DFT results

- amorphous SiO2 surface with an OH density of 4.1 nm⁻², dimethylbis(methylcyclopentadienyl)hafnium adsorbed on a full inhibitor layer of acetic acid (bound by AcOH + OH* → C2H3O2* + H2O; 3.4 per nm²), 1.45 nm² supercell: ωB97M-V//r2SCAN+rVV10 (remark: not checked against measurements; one patch of a glass that a learned potential made; the slab has a lower form) molecular adsorption energy, E(surface + molecule) − E(surface) − E(molecule) -0.98 eV
- elementary step CH3CH2CH2C* → CH3CH2CHC* + H* on Si-terminated MoSi2(10-11) (hexagonal phase): r2SCAN+rVV10//rev-vdW-DF2 (remark: not checked against measurements) reaction energy for separately adsorbed reactants and products -0.27 eV
- amorphous Si3N4 with 4.3 NH2 and 4.3 NH per 100 Å² of surface, reaction [C2H2N3]* + Ru(tmm)(CO)3 → [C2H2N3]Ru(tmm)(CO)2* + CO (Ru(tmm)(CO)3 = tricarbonyl(trimethylenemethane)ruthenium) at a full inhibitor layer of 1,2,4-triazole (bound by triazole + NH2* → C2H2N3* + NH3; 3.4 per nm²), less one molecule per cell,, 1.16 nm² supercell: r2SCAN+rVV10 (remark: not checked against measurements; from a constrained structure, not a true saddle; its edge-sharing tetrahedra may be unusually reactive; one patch of a glass that a learned potential made; the slab has a lower form) transition-state energy referenced to the reactants at infinite separation 0.26 eV, transition-state energy relative to the adsorbed state 1.07 eV
- ion-pair dissociation of gaseous BaF into Ba⁺ and F⁻ by electron impact: PBE0-D3(BJ)//ωB97X-D3(BJ) (remark: not checked against measurements) thermochemical threshold at 0 K 7.91 eV
- cubic (zinc blende) AlN with 4.17% cation substitution by Hf and 4.17% anion substitution by C, zero pressure, one Al46Hf2C2N46 SQS: LDA (remark: not checked against measurements) a lattice parameter 4.373 Å
- (010)-oriented NiSi (Pnma axes, b shortest) with 10.6 fluorine atoms per square nanometer adsorbed on its previously bare surface, removal of one surface atom as NiF2(g), 1.13 nm² surface cell: rev-vdW-DF2//r2SCAN+rVV10 (remark: not checked against measurements; a rebuilt layer, which a real surface needn't reach; an upper bound; the starting surface has a lower form) lowest removal energy found among the sites, with any ligands supplied by the surface 5.21 eV
- IrCl2* + H* → IrCl* + HCl* on the Si-terminated IrSi(011) surface (b < a < c): harmonic transition-state theory on r2SCAN+rVV10//rev-vdW-DF2 (remark: the same calculation in rev-vdW-DF2 missed its lab check on barriers) common logarithm of the rate constant of the forward reaction in s⁻¹ per site, at 200 °C and unit coverages 0.4, common logarithm of the rate constant of the forward reaction in s⁻¹ per site, at 300 °C and unit coverages 2.6, common logarithm of the rate constant of the forward reaction in s⁻¹ per site, at 400 °C and unit coverages 4.3, log10 of the reverse rate coefficient in s⁻¹ per surface site at 300 °C, for unit coverages of the reacting species 10.8
- CHCHCHC on Si-terminated C54-TiSi2(111): r2SCAN+rVV10//rev-vdW-DF2 (remark: the same calculation in rev-vdW-DF2 missed its lab check; the surface itself rearranges) formation energy (reference species: CH4(g), H2(g)) 5.27 eV
- hexagonal 2H-WS2 (P63/mmc) with S sites 2.08% occupied by As (7.7×10²⁰ dopants/cm³), layered bulk crystal, periodic neutral dopants, pristine r2SCAN+rVV10 cell, no SOC: TASK on r2SCAN+rVV10 geometries (remark: not checked against measurements) E_VBM − EF (pristine host, rigid bands, equal hole concentration) 0.441 eV, N(EF) of the undoped host with rigid bands at the same hole concentration 3e+21 per eV per cm³
- fluorine-terminated m-ZrO2(-111) with a F surface density of 18.0 nm⁻², ligand transfer F* + HBr → Br* + HF, which hands Br to a top Zr atom (originally bonded to 5 F and 3 O), 1.33 nm² surface cell: r2SCAN+rVV10 (remark: this method missed its lab check on barriers; a higher saddle may lie on the way; no saddle was found; the ligand ends on another atom; the starting site has a lower form; the surface is metastable, as it has a lower form) Ea,overall (largest rise from any state to a later one, incl. desorption) 0.71 eV
- pristine Mo(110), reaction MoO2Cl2 → MoO2Cl* + Cl* at a full inhibitor layer of methanesulfonic acid (bound by MeSO3H → CH3SO3* + ½ H2; 5.9 per nm²), less one molecule per cell,, 1.54 nm² supercell: r2SCAN+rVV10 (remark: its electronic state is in doubt; the inhibitors move aside, over an unknown barrier; the reference layer relaxed to a lower form) shorter of the two reacting Mo-Cl distances at the TS 2.46 Å, reacting Mo-Cl distance at the transition state (longer of two) 3.32 Å
- Ti(HI)NI on the mixed nitrogen/titanium-terminated TiN (100) surface: rev-vdW-DF2 d(Ti_ads–N_surf), shortest 2.01 Å, shortest adsorbate-surface Ti-Ti bond length 2.75 Å, d(I_ads–Ti_surf), shortest 3.05 Å, d(N_ads–Ti_surf), shortest 1.88 Å, longest Ti–I bond in the adsorbed species 2.77 Å, I–H bond length in the adsorbate 1.75 Å
- rutile PtO2 (P42/mnm), r2SCAN structure: r2SCAN + spin-orbit coupling (remark: it has a gap, or nearly one, in some functional, so may be no metal; the lattice has imaginary phonons at 295 K in one or more functionals) ⟨vF⟩ 2.41 ×10⁵ m/s
- disordered RuO2 layer on Ru(0001), with 3.8 OH per nm² (a model of ruthenium's native oxide), reaction HfCl4 → HfCl3* + Cl* at a full inhibitor layer of (dimethylamino)trimethylsilane (bound by SiMe3(NMe2) + H* → SiC3H9* + C2H7N; 2.5 per nm²), less one molecule per cell,, 1.57 nm² cell, gas at 10 Pa: transition-state theory on optB88-vdW//r2SCAN+rVV10 (remark: not checked against measurements; its electronic state is in doubt; one patch of a glass that a learned potential made; with estimated vibrations) decadic logarithm of the rate coefficient in s⁻¹ for reaction out of the adsorbed state at 250 °C -1.7
- silicon, Fe_{Si} center, charge 0, spin 2, about Cs symmetry, nucleus: Si with 3 Si at 2.33 to 2.37 Å and 1 Fe at 2.39 Å, 2.39 Å from the atom with the most spin, mean of 2 alike: r2SCAN on HSE06 geometries (remark: the isotropic part lacks core polarization) isotropic part of the ²⁹Si hyperfine tensor -2.89 MHz, silicon-29 dipolar hyperfine coupling constant (A∥ − A_iso)/2 -2.69 MHz
- pre-reaction complex of the gas-phase ligand exchange HfCl4 + SiH3N(CH3)2 → Hf(N(CH3)2)Cl3 + SiH3Cl, singlet state: PBE0-D3(BJ)//ωB97X-D3(BJ) (remark: not checked against measurements) enthalpy minus the summed enthalpies of the isolated reactants, all at 298 K -71.7 kJ mol⁻¹